DFT results

When monoclinic CsRbNiCl4 [P21/m] is calculated with r2SCAN+U+rVV10, the distance to the next valence band of its spin is 0.05 eV.